Calculated properties

Calculations on Ca<sub>2</sub>ZrO<sub>4</sub> (space group Pbam) with r²SCAN yield a density ρ of 4.22 g/cc, a decomposition energy ΔE<sub>d</sub> (compound minus competing phases) of -7 meV atom⁻¹ and an energy of cohesion of 6.53 eV/atom.
With r2SCAN+rVV10, we obtain for TaAl15Sb12As4 (space group R3m) a density ρ of 4.40 g/cc, a decomposition energy ΔE<sub>d</sub> (compound minus competing phases) of 117 meV atom⁻¹ and an energy of cohesion of 3.66 eV/atom.
Calculations on CsV3O8 (space group P21/m) with r²SCAN yield a density ρ of 3.89 g/cc, a decomposition energy ΔE<sub>d</sub> (compound minus competing phases) of -15 meV atom⁻¹ and an energy of cohesion of 5.66 eV/atom.
With r²SCAN, we obtain for Rb<sub>2</sub>HgO<sub>2</sub> (space group I4/mmm) a density ρ of 5.50 g/cc, a decomposition energy ΔE<sub>d</sub> (compound minus competing phases) of -248 meV atom⁻¹ and an energy of cohesion of 2.68 eV/atom.
Calculations on Ba3OSe2 (space group C2/c) with r2SCAN+rVV10 yield a density ρ of 5.00 g/cc, a decomposition energy ΔE<sub>d</sub> (compound minus competing phases) of 71 meV atom⁻¹ and an energy of cohesion of 4.96 eV/atom.
Calculations on LaCuGe<sub>2</sub> (space group Cmcm) with r2SCAN+rVV10 yield a density ρ of 7.27 g/cc, a decomposition energy ΔE<sub>d</sub> (compound minus competing phases) of -19 meV atom⁻¹, an energy of cohesion of 4.82 eV/atom and a N(E<sub>F</sub>) of 0.27 per eV per atom.
Calculations on Cu<sub>12</sub>IrO<sub>4</sub>(PO<sub>4</sub>)<sub>3</sub> (space group P1) with r²SCAN yield a density ρ of 5.90 g/cc, a decomposition energy ΔE<sub>d</sub> (compound minus competing phases) of 148 meV atom⁻¹ and an energy of cohesion of 4.48 eV/atom.
Calculations on Sc<sub>5</sub>HfN<sub>5</sub> (space group C2/m) with r2SCAN+rVV10 yield a density ρ of 5.74 g/cc, a decomposition energy ΔE<sub>d</sub> (compound minus competing phases) of 28 meV atom⁻¹, an energy of cohesion of 6.74 eV/atom and a N(E<sub>F</sub>) of 0.28 per eV per atom.
Calculations on MgAl<sub>2</sub>O<sub>4</sub> spinel with r2SCAN+U yield a density ρ of 3.58 g/cc and a decomposition energy ΔE<sub>d</sub> (compound minus competing phases) of -41 meV atom⁻¹. In the lab, MgAl2O4 (Fd-3m) shows a density of 3.6 g/cm³ (spinel, 296 K).
Calculations on Li<sub>3</sub>Cu<sub>2</sub>O<sub>4</sub> (space group C2/m) with r²SCAN yield a density ρ of 4.04 g/cc, a decomposition energy ΔE<sub>d</sub> (compound minus competing phases) of 8 meV atom⁻¹, an energy of cohesion of 4.08 eV/atom and a N(E<sub>F</sub>) of 0.26 per eV per atom.
Calculations on NaInS2 (space group I-42d) with r²SCAN yield a density ρ of 3.16 g/cc, a decomposition energy ΔE<sub>d</sub> (compound minus competing phases) of 38 meV atom⁻¹ and an energy of cohesion of 3.41 eV/atom.
With r2SCAN+rVV10, we obtain for SbTeSe<sub>4</sub> (space group P2) a density ρ of 5.49 g/cc, a decomposition energy ΔE<sub>d</sub> (compound minus competing phases) of 38 meV atom⁻¹ and an energy of cohesion of 2.77 eV/atom.
Calculations on NaNdS<sub>2</sub> (space group R-3m) with r2SCAN+rVV10 yield a density ρ of 4.01 g/cc and a decomposition energy ΔE<sub>d</sub> (compound minus competing phases) of -72 meV atom⁻¹.
Calculations on L-SbOF with r²SCAN yield a density ρ of 5.13 g/cc, a decomposition energy ΔE<sub>d</sub> (compound minus competing phases) of -8 meV atom⁻¹ and an energy of cohesion of 4.00 eV/atom.
Calculations on Zr<sub>5</sub>Sn<sub>3</sub> (space group P6<sub>3</sub>/mcm) with LDA yield a density ρ of 7.82 g/cc, a decomposition energy ΔE<sub>d</sub> (compound minus competing phases) of -19 meV atom⁻¹ and a N(E<sub>F</sub>) of 0.50 per eV per atom.
With r2SCAN+rVV10, we obtain for ordered LaTe<sub>0.25</sub>S<sub>0.75</sub> (space group P6<sub>3</sub>/mmc) a density ρ of 5.93 g/cc, a decomposition energy ΔE<sub>d</sub> (compound minus competing phases) of 12 meV atom⁻¹, an energy of cohesion of 5.88 eV/atom and a N(E<sub>F</sub>) of 0.35 per eV per atom.